Calculated properties

Calculations on vanadium-site Mo (Mo(V)) in niobium vanadium copper germanide NbVCu2Ge4 (P4mm) (1 in 4) with HSE06 yield an electronic DOS in a window of about ±0.4 eV centered on the Fermi energy of 0.164 states/eV per atom. Calculations on S-site Se (SeS) (3-fold site) in Chevrel-phase Mo6TlS8 (1 in 16) with v2-sregTM yield an electronic DOS in a window of about ±0.4 eV centered on the Fermi energy of 0.597 states/eV per atom. With r²SCAN+SOC, we obtain for Rh-site Ag (AgRh) in Ba-Rh-Ir-Sn compound BaRhIrSn2 (P4/nmm) (10% Ag) an electronic DOS in a window of about ±0.4 eV centered on the Fermi energy of 0.641 states/eV per atom. With HSE06, we obtain for a neutral In-on-Ga antisite (InGa) in Hf2Pd2Cu2InGa (P-4m2) (32-atom cell) an electronic DOS in a window of about ±0.4 eV centered on the Fermi energy of 0.276 states/eV per atom. With r2SCAN, we obtain for the tantalum tungsten molybdenum phosphide Ta3W2Mo2P7 (P3m1) an electronic DOS in a window of about ±0.4 eV centered on the Fermi energy of 0.339 states/eV per atom. Calculations on LaCu3P2 (C2/m) with HSE06 yield an electronic DOS in a window of about ±0.4 eV centered on the Fermi energy of 0.147 states/eV per atom. With PBEsol, we obtain for Ag7In (Fm-3m) an electronic DOS in a window of about ±0.4 eV centered on the Fermi energy of 0.243 states/eV per atom. With r²SCAN+SOC, we obtain for a neutral Zr-on-vanadium antisite (Zr(V)) in VZrCN (R-3m) (32-atom cell) an electronic DOS in a window of about ±0.4 eV centered on the Fermi energy of 0.390 states/eV per atom. Calculations on Fe-site Al (AlFe) (next to 4 Fe, 2 Pd and 6 Pt) in Fe-Pt-Pd compound Fe5Pt4Pd (P2/m) (1 in 20) with r2SCAN yield an electronic DOS in a window of about ±0.4 eV centered on the Fermi energy of 0.555 states/eV per atom, a spin polarisation in the vicinity of the Fermi level of -54.58 %, a total spin moment per cell of 68.6 μ_B and a largest single-site spin moment (m_max) of 3.393 μ_B. Calculations on the Co-Ir-Al compound CoIrAl6 (Cm) with r2SCAN yield an electronic DOS in a window of about ±0.4 eV centered on the Fermi energy of 0.456 states/eV per atom, a spin polarisation in the vicinity of the Fermi level of -16.94 % and a largest single-site spin moment (m_max) of 1.552 μ_B. With SCAN+rVV10, we obtain for a neutral P interstitial in Y4ScP5 (I4/m) (30-atom cell) an electronic DOS in a window of about ±0.4 eV centered on the Fermi energy of 0.155 states/eV per atom. With r2SCAN, we obtain for B-site Ga (GaB) (site 3 of 4) in iron cobalt nickel boride FeCo2NiB4 (Pm) (1 in 16) an electronic DOS in a window of about ±0.4 eV centered on the Fermi energy of 0.385 states/eV per atom. Calculations on a neutral Ge-on-Ni antisite (GeNi) (site 4 of 4) in Ni9Ge2As (P4/mmm) (48-atom cell) with LDA yield an electronic DOS in a window of about ±0.4 eV centered on the Fermi energy of 0.678 states/eV per atom. Calculations on the La-Pt-Mg compound La2Pt2Mg (P4/mbm) with PBEsol yield an electronic DOS in a window of about ±0.4 eV centered on the Fermi energy of 0.702 states/eV per atom. Calculations on the Zr-Co-Ni-Bi compound Zr4CoNi3Bi4 (P-43m) with HSE06 yield an electronic DOS in a window of about ±0.4 eV centered on the Fermi energy of 0.427 states/eV per atom. Calculations on Sr-site Ba (BaSr) (site 1 of 2) in strontium gold phosphide SrAuP (P-6m2) (1 in 12) with rev-vdW-DF2 yield an electronic DOS in a window of about ±0.4 eV centered on the Fermi energy of 0.186 states/eV per atom. With r2SCAN, we obtain for Cr-site W (WCr) in calcium chromium nickel arsenide CaCrNiAs2 (I-4m2) (1 in 5) (remark: doubtful) an electronic DOS in a window of about ±0.4 eV centered on the Fermi energy of 0.387 states/eV per atom, a spin polarisation in the vicinity of the Fermi level of 65.43 %, a total spin moment per cell of 10 μ_B and a largest single-site spin moment (m_max) of 2.916 μ_B. Calculations on the cobalt aluminum silicide Co4Al5Si (P-1) with HSE12s yield an electronic DOS in a window of about ±0.4 eV centered on the Fermi energy of 0.373 states/eV per atom. With r2SCAN, we obtain for Ti at a substitutional site (TiPd) in palladium (1 in 27) an electronic DOS in a window of about ±0.4 eV centered on the Fermi energy of 1.405 states/eV per atom. With PBEsol, we obtain for Nb-site Sn (SnNb) in Ti-Nb-Co compound TiNbCo6 (P-6m2) (1 in 6) an electronic DOS in a window of about ±0.4 eV centered on the Fermi energy of 1.371 states/eV per atom. Calculations on Lu-site Ca (CaLu) in lutetium copper silicide LuCuSi (P6_3/mmc) (1 in 8) with SOGGA yield an electronic DOS in a window of about ±0.4 eV centered on the Fermi energy of 0.373 states/eV per atom. Calculations on a neutral Ag monovacancy (VAg) (site 2 of 3) in Ag-Zn-Ga compound Ag5Zn2Ga4 (P-1) (33-atom cell) with HSE06 yield an electronic DOS in a window of about ±0.4 eV centered on the Fermi energy of 0.234 states/eV per atom. With HSE06, we obtain for Ge-site Bi (BiGe) in Nb4AlGeC2 (P-6m2) (25% Bi) an electronic DOS in a window of about ±0.4 eV centered on the Fermi energy of 0.323 states/eV per atom. Calculations on Ta-site Y (YTa) in tantalum disilicide (P3_212) (1 in 9) with r²SCAN+SOC yield an electronic DOS in a window of about ±0.4 eV centered on the Fermi energy of 0.252 states/eV per atom.